DFT results

Q: What does HSE06 give for Bi_Ge-H_i in diamond-cubic Ge [Fd-3m] (energetically preferred configuration in each charge state)?
A: The relaxation volume (charge 0) is 18.7 Å³, the slope of the formation energy with tensile biaxial strain in the (001) plane (charge 0) is -110 meV/%, the slope of the formation energy with tensile strain under uniaxial stress along [110] (charge 0, minimum over orientations) is -63 meV/% and the slope of the formation energy with tensile strain under uniaxial stress along [110] (charge 0, maximum over orientations) is -44 meV/%.

Task: estimate the HSE06 result for Au_Si-N_Si in diamond cubic Si [Fd-3m] (energetically preferred configuration in each charge state).
Answer: relaxation volume (charge -1, Fermi level at the valence band top) -17.9 Å³, relaxation volume (charge -1, Fermi level at the conduction band bottom) -15.1 Å³, slope of the formation energy with tensile biaxial strain in the (001) plane (charge -1, Fermi level at the valence band top, minimum over orientations) 87 meV/%, slope of the formation energy with tensile biaxial strain in the (001) plane (charge -1, Fermi level at the valence band top, maximum over orientations) 163 meV/%, slope of the formation energy with tensile strain under uniaxial stress along [110] (charge -1, Fermi level at the valence band top, minimum over orientations) 28 meV/% and slope of the formation energy with tensile strain under uniaxial stress along [110] (charge -1, Fermi level at the valence band top, maximum over orientations) 125 meV/%

Q: What does DD-r2SCAN give for S_O-v_Zn in wurtzite ZnO (energetically preferred configuration in each charge state) (remark: not checked against measurements)?
A: The relaxation volume (charge 0) is 3.7 Å³, the slope of the formation energy with tensile biaxial strain in the (001) plane (charge 0) is -88 meV/%, the slope of the formation energy with tensile strain under uniaxial stress along [100] (charge 0, minimum over orientations) is -38 meV/% and the slope of the formation energy with tensile strain under uniaxial stress along [100] (charge 0, maximum over orientations) is -17 meV/%.

Q: What does DD-r2SCAN give for C_O-Ca_Zr in baddeleyite (ZrO2) (energetically preferred configuration in each charge state) (remark: not checked against measurements)?
A: The relaxation volume (charge +4, Fermi level at the valence band top) is 15.8 Å³, the relaxation volume (charge +4, Fermi level at the conduction band bottom) is 17.1 Å³, the slope of the formation energy with tensile biaxial strain in the (001) plane (charge +4, Fermi level at the valence band top) is -180 meV/% and the slope of the formation energy with tensile strain under uniaxial stress along [100] (charge +4, Fermi level at the valence band top) is -68 meV/%.

Task: estimate the DD-r2SCAN result for Al_Ge-v_O in rutile GeO2 (energetically preferred configuration in each charge state) (remark: not checked against measurements).
Answer: relaxation volume (charge +1, Fermi level at the valence band top) 1.2 Å³, relaxation volume (charge +1, Fermi level at the conduction band bottom) 9.6 Å³, slope of the formation energy with tensile biaxial strain in the (001) plane (charge +1, Fermi level at the valence band top) -12 meV/% and slope of the formation energy with tensile strain under uniaxial stress along [100] (charge +1, Fermi level at the valence band top) -3 meV/%

Task: estimate the HSE06 result for Sn_Ga-Zn_Ga in beta-Ga2O3 [C2/m] (energetically preferred configuration in each charge state) (remark: the pair may not be bound; not checked against measurements).
Answer: relaxation volume (charge +2, Fermi level at the valence band top) 12.1 Å³ and relaxation volume (charge +2, Fermi level at the conduction band bottom) 26.9 Å³

Q: What does PBEsol give for Ar_i in C-type Sc2O3 (at the lowest point of the migration energy curve) (remark: not checked against measurements)?
A: The relaxation volume (charge 0) is 19.2 Å³.

Task: estimate the DD-r2SCAN result for Zr on Si's site next to interstitial F in α-quartz SiO2 [P3221] (in its lowest form at each charge) (remark: not checked against measurements).
Answer: relaxation volume (charge -1, Fermi level at the valence band top) 46.6 Å³, relaxation volume (charge -1, Fermi level at the conduction band bottom) 25.9 Å³, slope of the formation energy with tensile biaxial strain in the (001) plane (charge -1, Fermi level at the valence band top) -247 meV/%, slope of the formation energy with tensile strain under uniaxial stress along [100] (charge -1, Fermi level at the valence band top, minimum over orientations) -154 meV/% and slope of the formation energy with tensile strain under uniaxial stress along [100] (charge -1, Fermi level at the valence band top, maximum over orientations) -61 meV/%

Q: What does HSE06 give for Mg_Si-H_i in beta-Si3N4 [P6_3/m] (energetically preferred configuration in each charge state) (remark: not checked against measurements)?
A: The relaxation volume (charge 0) is 10.8 Å³.

Q: What does r2SCAN give for Si on Ga's site next to a vacancy of Ga in zinc-blende GaP [F-43m] (in its lowest form at each charge) (remark: not checked against measurements)?
A: The relaxation volume (charge -1, Fermi level at the valence band top) is -15.4 Å³, the relaxation volume (charge -1, Fermi level at the conduction band bottom) is -12.3 Å³, the slope of the formation energy with tensile biaxial strain in the (001) plane (charge -1, Fermi level at the valence band top, minimum over orientations) is 83 meV/%, the slope of the formation energy with tensile biaxial strain in the (001) plane (charge -1, Fermi level at the valence band top, maximum over orientations) is 117 meV/%, the slope of the formation energy with tensile strain under uniaxial stress along [110] (charge -1, Fermi level at the valence band top, minimum over orientations) is 15 meV/% and the slope of the formation energy with tensile strain under uniaxial stress along [110] (charge -1, Fermi level at the valence band top, maximum over orientations) is 84 meV/%.

Task: estimate the r2SCAN result for O_i-v_Al in Al8Mo3 [C2/m] (vacant Al 4i site, closest neighbor Mo (2.55 Å), cell angle β = 101°).
Answer: relaxation volume (220-site supercell) -2.0 Å³, distance from the defect atom to the nearest Al atom 1.78 Å and distance from the O defect atom to the center of the vacant site 1.51 Å

Task: estimate the PBEsol result for C_i in HfSiO4 [I4_1/amd] (at the lowest point of the migration energy curve) (remark: a rival form or path lies close; not checked against measurements).
Answer: relaxation volume (charge +4, Fermi level at the valence band top) 9.6 Å³ and relaxation volume (charge +4, Fermi level at the conduction band bottom) 24.2 Å³

Q: What does DD-r2SCAN give for Cu_Ga-Ga_As in ZB GaAs (energetically preferred configuration in each charge state) (remark: the spin is unsure)?
A: The relaxation volume (charge 0) is 0.1 Å³, the slope of the formation energy with tensile biaxial strain in the (001) plane (charge 0, minimum over orientations) is -40 meV/%, the slope of the formation energy with tensile biaxial strain in the (001) plane (charge 0, maximum over orientations) is 20 meV/%, the slope of the formation energy with tensile strain under uniaxial stress along [110] (charge 0, minimum over orientations) is -87 meV/% and the slope of the formation energy with tensile strain under uniaxial stress along [110] (charge 0, maximum over orientations) is 47 meV/%.

Task: estimate the PBEsol result for N_i in rutile SnO2 (at the lowest point of the migration energy curve) (remark: a rival form or path lies close; not checked against measurements).
Answer: relaxation volume (charge +1, Fermi level at the valence band top) 9.1 Å³ and relaxation volume (charge +1, Fermi level at the conduction band bottom) 17.7 Å³

Q: What does HSE06 give for Al_Si-v_O in sinoite (Si2N2O) (energetically preferred configuration in each charge state) (remark: not checked against measurements)?
A: The relaxation volume (charge +1, Fermi level at the valence band top) is 8.8 Å³, the relaxation volume (charge +1, Fermi level at the conduction band bottom) is 18.0 Å³, the slope of the formation energy with tensile biaxial strain in the (001) plane (charge +1, Fermi level at the valence band top) is -86 meV/% and the slope of the formation energy with tensile strain under uniaxial stress along [100] (charge +1, Fermi level at the valence band top) is 53 meV/%.

Q: What does r2SCAN give for Ca_In-v_In in cubic InP [F-43m] (at the lowest point of the migration energy curve) (remark: the pair may not be bound; a rival form or path lies close; an unsure charge correction; this method missed its lab check)?
A: The relaxation volume (charge -4, Fermi level at the valence band top) is -7.0 Å³ and the relaxation volume (charge -4, Fermi level at the conduction band bottom) is -61.8 Å³.

Task: estimate the HSE06 result for Sc on Al's site next to Si on Al's site in wurtzite AlN [P63mc] (in its lowest form at each charge) (remark: not checked against measurements).
Answer: relaxation volume (charge 0) 5.6 Å³, slope of the formation energy with tensile biaxial strain in the (001) plane (charge 0) -133 meV/%, slope of the formation energy with tensile strain under uniaxial stress along [100] (charge 0, minimum over orientations) -54 meV/% and slope of the formation energy with tensile strain under uniaxial stress along [100] (charge 0, maximum over orientations) -34 meV/%

Q: What does DD-r2SCAN give for Sr_Hf-Ti_Hf in ordered Hf0.5Zr0.5O2 [Pc] (ordered phase of the alloy, minimum-energy defect configuration at each q) (remark: the pair may not be bound; not checked against measurements)?
A: The relaxation volume (charge -3, Fermi level at the valence band top) is 15.8 Å³ and the relaxation volume (charge -3, Fermi level at the conduction band bottom) is 9.3 Å³.

Q: What does HSE06 give for In_i in cubic CaF2 (at the lowest point of the migration energy curve) (remark: depends on the cell's size; a rival form or path lies close; not checked against measurements)?
A: The relaxation volume (charge +1, Fermi level at the valence band top) is 32.5 Å³ and the relaxation volume (charge +1, Fermi level at the conduction band bottom) is 44.7 Å³.

Q: What does DD-r2SCAN give for Li_Ga-Mg_Ga in wurtzite GaN [P6_3mc] (energetically preferred configuration in each charge state) (remark: not checked against measurements)?
A: The relaxation volume (charge -1, Fermi level at the valence band top) is 6.3 Å³, the relaxation volume (charge -1, Fermi level at the conduction band bottom) is 0.2 Å³, the slope of the formation energy with tensile biaxial strain in the (001) plane (charge -1, Fermi level at the valence band top) is -136 meV/%, the slope of the formation energy with tensile strain under uniaxial stress along [100] (charge -1, Fermi level at the valence band top, minimum over orientations) is -67 meV/% and the slope of the formation energy with tensile strain under uniaxial stress along [100] (charge -1, Fermi level at the valence band top, maximum over orientations) is -36 meV/%.

Q: What does r2SCAN give for Hf_Al-Si_Al in corundum (Al2O3) (energetically preferred configuration in each charge state) (remark: not checked against measurements)?
A: The relaxation volume (charge 0) is 16.6 Å³, the slope of the formation energy with tensile biaxial strain in the (001) plane (charge 0) is -468 meV/% and the slope of the formation energy with tensile strain under uniaxial stress along [100] (charge 0) is -165 meV/%.

Task: estimate the r2SCAN result for oxygen trapped by the boron vacancy in TaB2 [P6/mmm] (O in 1-fold B coordination) (remark: the real crystal is probably full of vacancies, unlike this ideal one; rough, from a coarse k-mesh).
Answer: relaxation volume 6.9 Å³

Task: estimate the r2SCAN result for Cr_i-v_Co in CoSi2 [Fm-3m] (in a hole beside the vacant site) (remark: it's magnetic in only some functionals).
Answer: relaxation volume (192-site supercell) 3.8 Å³, distance from the defect atom to the nearest Si atom 2.39 Å, distance from the Cr defect atom to the center of the vacant site 2.64 Å, Bader charge of the Cr defect atom 0.55 e and local magnetic moment of the Cr defect atom along the cell's 1.56 μB

Q: What does DD-r2SCAN give for Al on In's site next to Mo on In's site in bixbyite In2O3 [Ia-3] (in its lowest form at each charge) (remark: not checked against measurements)?
A: The relaxation volume (charge +3, Fermi level at the valence band top) is -9.5 Å³, the relaxation volume (charge +3, Fermi level at the conduction band bottom) is 7.6 Å³, the slope of the formation energy with tensile biaxial strain in the (001) plane (charge +3, Fermi level at the valence band top, minimum over orientations) is 98 meV/%, the slope of the formation energy with tensile biaxial strain in the (001) plane (charge +3, Fermi level at the valence band top, maximum over orientations) is 128 meV/%, the slope of the formation energy with tensile strain under uniaxial stress along [110] (charge +3, Fermi level at the valence band top, minimum over orientations) is 13 meV/% and the slope of the formation energy with tensile strain under uniaxial stress along [110] (charge +3, Fermi level at the valence band top, maximum over orientations) is 76 meV/%.

Task: estimate the r2SCAN result for Nb_Hf-Sc_Hf in baddeleyite-type HfO2 (energetically preferred configuration in each charge state) (remark: not checked against measurements).
Answer: relaxation volume (charge 0) -3.1 Å³, slope of the formation energy with tensile biaxial strain in the (001) plane (charge 0) 64 meV/% and slope of the formation energy with tensile strain under uniaxial stress along [100] (charge 0) 18 meV/%

Q: What does HSE06 give for Na_i in wurtzite BeO [P6_3mc] (at the lowest point of the migration energy curve) (remark: not checked against measurements)?
A: The relaxation volume (charge +1, Fermi level at the valence band top) is 14.2 Å³ and the relaxation volume (charge +1, Fermi level at the conduction band bottom) is 22.2 Å³.

Q: What does HSE06 give for C_Si-Ti_Si in 4H-SiC (energetically preferred configuration in each charge state) (remark: not checked against measurements)?
A: The relaxation volume (charge -1, Fermi level at the valence band top) is -3.2 Å³, the relaxation volume (charge -1, Fermi level at the conduction band bottom) is -3.5 Å³, the slope of the formation energy with tensile biaxial strain in the (001) plane (charge -1, Fermi level at the valence band top) is 50 meV/%, the slope of the formation energy with tensile strain under uniaxial stress along [100] (charge -1, Fermi level at the valence band top, minimum over orientations) is -26 meV/% and the slope of the formation energy with tensile strain under uniaxial stress along [100] (charge -1, Fermi level at the valence band top, maximum over orientations) is 44 meV/%.

Task: estimate the r2SCAN result for Be on C's site next to Si on C's site in C [Fd-3m] (in its lowest form at each charge) (remark: the pair may not be bound).
Answer: relaxation volume (charge -2, Fermi level at the valence band top) 12.8 Å³, relaxation volume (charge -2, Fermi level at the conduction band bottom) 11.1 Å³, slope of the formation energy with tensile biaxial strain in the (001) plane (charge -2, Fermi level at the valence band top) -642 meV/%, slope of the formation energy with tensile strain under uniaxial stress along [110] (charge -2, Fermi level at the valence band top, minimum over orientations) -327 meV/% and slope of the formation energy with tensile strain under uniaxial stress along [110] (charge -2, Fermi level at the valence band top, maximum over orientations) -307 meV/%

Q: What does HSE06 give for Cu_Cd in sphalerite-type CdTe (energetically preferred configuration in each charge state) (remark: not checked against measurements)?
A: The relaxation volume (charge 0) is -21.4 Å³, the slope of the formation energy with tensile biaxial strain in the (001) plane (charge 0, minimum over orientations) is -3 meV/%, the slope of the formation energy with tensile biaxial strain in the (001) plane (charge 0, maximum over orientations) is 57 meV/%, the slope of the formation energy with tensile strain under uniaxial stress along [110] (charge 0, minimum over orientations) is -2 meV/% and the slope of the formation energy with tensile strain under uniaxial stress along [110] (charge 0, maximum over orientations) is 28 meV/%.

Task: estimate the DD-r2SCAN result for Ni_Si in zinc-blende Si0.5Ge0.5 [F-43m] (ordered phase of the alloy, minimum-energy defect configuration at each q) (remark: the same atoms are lower as another defect; the spin is unsure; not checked against measurements).
Answer: relaxation volume (charge 0) -4.2 Å³, slope of the formation energy with tensile biaxial strain in the (001) plane (charge 0, minimum over orientations) -43 meV/%, slope of the formation energy with tensile biaxial strain in the (001) plane (charge 0, maximum over orientations) 65 meV/%, slope of the formation energy with tensile strain under uniaxial stress along [110] (charge 0, minimum over orientations) -21 meV/% and slope of the formation energy with tensile strain under uniaxial stress along [110] (charge 0, maximum over orientations) 32 meV/%

Task: estimate the HSE06 result for Na_i in zinc-blende GaSb [F-43m] (at the lowest point of the migration energy curve) (remark: not checked against measurements).
Answer: relaxation volume (charge +1, Fermi level at the valence band top) 17.7 Å³ and relaxation volume (charge +1, Fermi level at the conduction band bottom) 42.2 Å³

Q: What does HSE06 give for O_N-Si_B in zinc-blende BN (energetically preferred configuration in each charge state) (remark: not checked against measurements)?
A: The relaxation volume (charge 0) is 9.0 Å³, the slope of the formation energy with tensile biaxial strain in the (001) plane (charge 0, minimum over orientations) is -471 meV/%, the slope of the formation energy with tensile biaxial strain in the (001) plane (charge 0, maximum over orientations) is -117 meV/%, the slope of the formation energy with tensile strain under uniaxial stress along [110] (charge 0, minimum over orientations) is -311 meV/% and the slope of the formation energy with tensile strain under uniaxial stress along [110] (charge 0, maximum over orientations) is 11 meV/%.